DFT results

DFT (LDA) gives wurtzite ZnO with Li on 4.17% of the cation sites and Al on 4.17% of the cation sites (stress-free, one quasi-random Zn44Li2Al2O48 cell) (remark: the same calculation in r2SCAN+rVV10 missed its lab check) an ion-clamped dielectric constant perpendicular to c of 4.71 and a high-frequency dielectric constant parallel to the c axis of 4.78.
r2SCAN with HSE06 band edges + a hydrogenic model with r2SCAN's band mass predicts that a bismuth dopant on a zinc site in wurtzite ZnO (in the growth that favours it most, with chemical potentials relative to the elements of 0 eV for Bi and -1.15 eV for Zn) (remark: not checked against measurements) has an E_form at the VBM (q = 0) of 1.54 eV.
DFT-r2SCAN gives the O-site F dopant in a-InGaZnO4 (3 K/ps quench) (at an O site originally bonded to Ga at 1.85 Å, Zn at 1.97 Å, Zn at 2.14 Å, In at 2.21 Å, Fermi level at the conduction band minimum, against ½F2 and ½O2) (remark: a learned potential made the glass; not checked against measurements; one site in one model) a formation energy in charge state +1 of -0.68 eV.
DFT-HSE06 gives a carbon interstitial in w-AlN (charge 0, spin 1, about Cs symmetry, nucleus: Al with 3 N at 1.86 to 1.87 Å and 1 C at 1.91 Å, 1.91 Å from the atom with the most spin, mean of 2 alike) (remark: the ground state is unsure) an aluminum-27 nuclear quadrupole coupling eQV_zz/h of 5.51 MHz, an EFG asymmetry (Vxx − Vyy)/Vzz of 0.12, a Voronoi spin population of the atom of 0.082 electrons, a l = 0 projected spin population in the atom's PAW sphere of 0.018 electrons, an integrated p spin density inside the atomic PAW sphere of 0.035 electrons and a d-projected spin magnetization within the atom's PAW sphere of 0.017 electrons.
ωB97M-V//r2SCAN+rVV10 predicts that the reaction O-[C4H12NSi]* + MoCp2H2 → O-MoH(C5H5)2* + [C4H12NSi]H (MoCp2H2 = bis(cyclopentadienyl)dihydridomolybdenum) at a full inhibitor layer of bis(dimethylamino)dimethylsilane (bound by SiMe2(NMe2)2 + H* → SiC4H12N* + C2H7N; 1.8 per nm²) on amorphous Al2O3 with 7.2 OH per nm² (1.11 nm² cell) (remark: not checked against measurements; from a constrained structure, not a true saddle; one patch of a glass that a learned potential made; the slab has a lower form; the true top may be higher) has a transition-state energy relative to the separated reactants of 2.11 eV and a surface reaction barrier starting from the adsorbed state of 2.80 eV.
B2GP-PLYP-D3(BJ)//ωB97X-D3(BJ) predicts that gaseous LaF (name: lanthanum monofluoride) (remark: not checked against measurements) has a vertical electron affinity of 0.67 eV.
DFT-HSE06 gives Si on Mo's site in a stack of monoclinic HfO2(010) between Mo(110) electrodes with 5.6 more O per nm² (in the electrode's outer plane at interface 1, at a site bonded to 9 Mo + 2 O, 9.4×10¹³ per cm²) (remark: one site in one model; includes another atom's leaving its site; includes a wider rearrangement of the stack; a hybrid's energy for a metal is a doubtful reference; not checked against measurements) a formation energy at the electrode's Fermi level (against Si and bcc Mo) of -0.86 eV.
r2SCAN+rVV10 predicts that the reaction O-H* + O-Sn(NMe2)3* → (O)2Sn(NMe2)2* + HNMe2 (later ligand exchange; following O-H* + Sn(NMe2)4 → O-Sn(NMe2)3* + HNMe2; the grafted Sn is bonded to one O of the surface) on amorphous SiO2 with 4.1 OH per nm² (1.45 nm² cell) (remark: one patch of a glass that a learned potential made) has a zero-point correction to the activation barrier of 0.00 eV and a ΔZPE of reaction (to separated products) of -0.01 eV.